Simulation summary

PET-OMat-S (machine-learned potential) run on tetragonal Cs3ReO4 in I-42m, Rb substituting for Cs (site 1 of 2), 1 out of 12 finished: energy of substitution = 0.11 eV
PET-OMat-S+D3(BJ) (machine-learned potential) run on trigonal Rb2KRhCl6 in P-3m1 finished: elastic modulus C44 = 4.07 GPa, Poisson's ratio (Hill) = 0.235, longitudinal wave velocity of the polycrystalline aggregate = 2.635 km/s, shear sound speed (polycrystalline) = 1.551 km/s, ΘD (elastic) = 161.3 K
r²SCAN run on CdCrF6 in R-3, neutral H interstitial, 32-atom cell, from the pure elements (remark: doubtful) finished: formation energy = -1.36 eV
HSEsol run on monoclinic Rb2VF2Cl4 (110) surface in C2/m, 11.2 Å thick layer finished: VBM depth below vacuum = 7.61 eV
PBEsol run on Zn2ZrGe2 in Cmcm, (110) surface, 11.2 Å film finished: surface energy per unit area = 1.43 J m-2
r2SCAN+rVV10 run on MnPdO4, Cl substituting for O (next to 2 Mn and 1 Pd) in a sheet, 1 out of 24 (remark: not the ground state; doubtful) finished: E_vac − E_CBM = 6.27 eV
r²SCAN run on rhombohedral MoPd3 (11-20) surface in R-3m, 4.1 Å thick layer finished: density of states N(E) averaged over approximately EF ± 0.2 eV = 1.253 states/eV per atom
HSE06 run on tetragonal ScFeSi in P4/nmm, neutral native Sc interstitial, 24-atom cell, chemical potentials of the pure elements (remark: doubtful: it includes the strain energy of another functional's geometry) finished: formation energy = 2.89 eV
r²SCAN run on cubic Ba2WInO6 in Fm-3m, neutral native W interstitial, 30-atom cell, chemical potentials of the pure elements finished: formation energy = 8.50 eV
SOGGA run on tetragonal CaMgAgGaSe4 in I-4 finished: formation energy = -0.86 eV atom⁻¹
HSE06 run on triclinic Na4In4As3P in P1 finished: ΘD (elastic) = 212.1 K
TM run on chalcopyrite CuGaTe2 in I-42d finished: theoretical largest energy gap near the Fermi level = 0.593 eV, theoretical energy gap between occupied and unoccupied states = 0.593 eV [experiment: band gap = 1.23 eV (chalcopyrite)]